First-principles data

## CrVO4-type InPO4 [Cmcm]
r2SCAN+D3(BJ) results
remark: doubtful: it relaxed to a cell whose proportions differ from the given one's by over 8%
lowest ω_opt(Γ) (< 0 if imaginary): 68.69 1/cm
relative permittivity ε_r (electronic contribution, averaged over directions): 3.284
static refractive index n(0) averaged over directions: 1.812
experiment: refractive index 1.608 (orthorhombic, least principal value)

## ZnCd2Se3 [P3m1], uniaxial strain ε = -3% along [0001]
r2SCAN meta-GGA results
lowest ω_opt(Γ) (< 0 if imaginary): 22.29 1/cm